amorphous Ga-Zn oxide (Ga:Zn = 1:2), Ga atom (bonded to 4 O; 3.96 Å from the defect) at an O vacancy (charge 0; the missing O was bonded to 1 Ga and 2 Zn; nearest metals Ga at 1.5 Å, Zn at 1.5 Å, Zn at 2.1 Å, Ga at 3.2 Å and Zn at 3.4 Å) | LAK on r2SCAN geometries (remark: such values missed their lab check; a learned potential made the glass) | ⁷¹Ga quadrupolar coupling constant C_Q: -11.3 MHz